Calculated properties

At the r²SCAN level, the Zr-Ir-Cu compound Zr₂IrCu (Pmc2₁) shows a modulus of rigidity (G) of 46 GPa and an E of 125 GPa.

At the r²SCAN+rVV10 level, K₂Ga₄O₇ (potassium gallium oxide) (P3̄1m) shows a modulus of rigidity (G) of 75 GPa and an E of 192 GPa.

At the r²SCAN level, the Y-Mg-Pd compound YMg₄Pd₂ (P4₂/mnm) shows a modulus of rigidity (G) of 23 GPa and an E of 63 GPa.

According to r²SCAN, Pb₂O₃ (lead oxide) (P2₁/c) has a modulus of rigidity (G) of 37 GPa and an E of 96 GPa.

At the LDA level, TaFeSi (tantalum iron silicide) (Pnma) shows a modulus of rigidity (G) of 133 GPa and an E of 342 GPa.

According to r²SCAN+rVV10, CdIBr (R3m) has a modulus of rigidity (G) of 10 GPa and an E of 25 GPa.

According to r²SCAN, Pr₃CuSi₂ (praseodymium copper silicide) (Pnma) has a modulus of rigidity (G) of 40 GPa and an E of 101 GPa.

According to r²SCAN, Co₂AlO₄ (cobalt aluminum oxide) (Imma) has a modulus of rigidity (G) of 94 GPa and an E of 246 GPa.